Calculations on Ba2MnPt3Sn4 [P-4m2] with PBEsol+DMFT yield a maximum dynamically screened moment of a d shell in the paramagnetic state of 3.640 μB and a highest instantaneous on-site magnetic moment of the d electrons of 3.752 μB.
With MACE-MPA-0 (machine-learned potential), we obtain for Mg3TlInGa3 [C2] an energy of mixing ΔE_mix (reference states: Mg3In2Ga3 and Mg3Tl2Ga3, both in space group Immm) of 4.190 meV per atom.
Calculations on substitutional selenium on the silicon site (Se_Si) in thortveitite (scandium pyrosilicate) (1 out of 8) with HSE06 hybrid DFT yield a mean distance between the dopant and its 4 nearest neighbours of 1.893 Å and a per-atom volume change ΔV/V0 of 1.875 %.
With AM05, we obtain for a neutral hydrogen interstitial defect (H_i) in Ag5Cu6Al [Cm] (36-site supercell) an electronic DOS in a window of about ±0.4 eV centered on the Fermi energy of 0.267 states/eV per atom.
Calculations on La3Rh4Ga2(010) [C2/m] (slab thickness = 6.3 Å) with r2SCAN meta-GGA yield an electronic DOS in a window of about ±0.2 eV centered on the Fermi energy of 0.508 states/eV per atom.
With rVV10, we obtain for VSn4Se10 [C2/m] an average layer spacing d_avg of 5.853 Å.
With mBEEF, we obtain for YLuGe2O7 [C2] a mh* (harmonic average over directions) of 2.265 mₑ and an energy of mixing ΔE_mix (reference states: Lu2Ge2O7 and Y2Ge2O7, both in space group C2/m) of -3.585 meV per atom.
With r2SCAN+SOC, we obtain for Pt3Al2(0001) [P6_3/mmc] (slab thickness = 13.0 Å) a work function Φ of 4.87 eV.
Calculations on substitutional nitrogen on the oxygen site (N_O) (site 1 of 3) in Sr2CuSi2O7 [P-42_1m] (x_N = 7.14%) with PBEsol+DMFT (remark: doubtful: the run may have ended in a false, metastable or unconverged electronic or spin state) yield a maximum dynamically screened moment of a d shell in the paramagnetic state of 0.949 μB and a highest instantaneous on-site magnetic moment of the d electrons of 0.982 μB.
With r2SCAN meta-GGA, we obtain for EuCo2Si2 [I4/mmm] a bulk modulus B0 of 113 GPa.
With MS-B86bl, we obtain for a neutral fluorine interstitial defect (F_i) in rubidium tellurate [I4/mmm] (vs. pure elements, 35 atoms/cell) (remark: doubtful: it includes the strain energy of another functional's geometry) a formation energy E_f of 0.48 eV.
Calculations on Cs2AgCoI2Cl4 [C2/m] with HSE06 hybrid DFT yield a cell volume per atom of 35.0 Å^3/atom.
With DFT (PBEsol), we obtain for Sc2SbS(001) [Pnma] (slab thickness = 19.6 Å) an electronic DOS in a window of about ±0.2 eV centered on the Fermi energy of 0.664 states/eV per atom.
With mBEEF, we obtain for NiAl2 [Fm-3m] a cell volume per atom of 14.7 Å^3/atom.
With HSE06 hybrid DFT, we obtain for a (001) film of Pb3S2Br2 (about 8 Å thick (on the ordered crystal's own axes)) a computed bandgap energy of 2.38 eV.
Calculations on holmium dodecaboride(001) [Fm-3m] (slab thickness = 7.4 Å) with r2SCAN meta-GGA yield a highest spin magnetic moment among all atomic sites of 3.883 μB.
With HSE06 hybrid DFT, we obtain for the (110) surface of Rb2MgCdF6 [Fm-3m] (6.0 Å film) a surface energy σ of 0.75 J m⁻².
With BEEF-vdW, we obtain for LaYSi2O7 [C2] a cell volume per atom of 14.1 Å^3/atom.
With DFT (PBEsol), we obtain for a neutral titanium antisite on the aluminum site (Ti_Al) in Ti2Al [P-62m] (Al-rich limit, 36-atom supercell) a formation energy E_f of 0.93 eV.
Calculations on substitutional lanthanum on the calcium site (La_Ca) in CaYNi2As2 [P-3m1] (1 out of 4) with DFT-LDA (remark: doubtful: it includes the strain energy of another functional's geometry) yield a substitution energy of -0.61 eV.
With HSE06+D3(BJ), we obtain for a sheet of ScIn2Se4 [R-3m] (2 layers) a work function Φ of 3.80 eV.
Calculations on Nb8Ir [I4/mmm] with DFT (PBEsol) (remark: without LO-TO splitting) yield an ω_max(Γ) of 235 cm-1.
With HSE06 hybrid DFT, we obtain for a (100) thin film of Ti2Pt (around 8 angstroms thick, outermost platinum swapped out for silver) a computed bandgap energy of 0.00 eV.
Calculations on AuCu2Mg [F222] with r2SCAN meta-GGA yield an elastic Debye temperature θD of 264.2 K.
Calculations on substitutional arsenic on the copper site (As_Cu) in Cu3Sn [P6_3/mmc] (1 out of 18) with r2SCAN meta-GGA yield an electronic DOS in a window of about ±0.4 eV centered on the Fermi energy of 0.268 states/eV per atom.
With r2SCAN meta-GGA, we obtain for PdCu2Si [Fmmm] a cell length a of 5.056 Å, a b-axis lattice constant of 5.060 Å, a lattice constant c of 7.842 Å, a D_calc of 8.661 g/cc, a mean nearest-neighbor separation of 2.528 Å and a mean interatomic distance between palladium and its 12 nearest neighbouring atoms of 2.612 Å.
Calculations on Cs3IrF6 [C2/m] with r2SCAN+rVV10+SOC (remark: doubtful) yield a conduction-band effective mass of 0.88 mₑ.
Calculations on a (100) thin film of BaMnFeP2 (~8 Å thick) with vdW-DF2 yield an electronic DOS in a window of about ±0.2 eV centered on the Fermi energy of 0.692 states/eV per atom, a spin polarization near EF of -49.67 % and a highest spin magnetic moment among all atomic sites of 2.710 μB.
Calculations on substitutional bismuth on the tin site (Bi_Sn) (next to 2 Ag and 5 Au) in Au7AgIn6Sn2 [Pmm2] (1 out of 4) with DFT-LDA (remark: doubtful: it includes the strain energy of another functional's geometry) yield a substitution energy of 0.30 eV.
Calculations on CrMnSe4 [P2/m] with PBEsol+DMFT yield a computed bandgap energy of 0.00 eV.
With rVV10, we obtain for substitutional silicon on the phosphorus site (Si_P) in H3Sn2PCO3Cl2 [P-1] (1 out of 4) a cell length a of 4.790 Å, a b-axis lattice constant of 6.786 Å, a lattice constant c of 12.52 Å, a mean distance between the dopant and its 3 nearest neighbours of 1.661 Å and a per-atom volume change ΔV/V0 of 3.285 %.
Calculations on PbGeTeO6 [P312] with SevenNet-0 (machine-learned potential) yield a bulk modulus B0 of 95 GPa.